binary-encounter-Bethe (BEB) theory on Hartree-Fock orbitals with an ωB97M-V threshold gives gaseous Fe(dmbd)(CO)2 (name: dicarbonyl(2,3-dimethylbutadiene)iron) (remark: not checked against measurements; a ground state's spin is unsure) a 8 eV total electron ionisation (EI) cross-section of 0.151 Å², a 10 eV total electron ionisation (EI) cross-section of 0.879 Å², a 12 eV total electron ionisation (EI) cross-section of 1.62 Å² and a 15 eV total electron ionisation (EI) cross-section of 2.93 Å².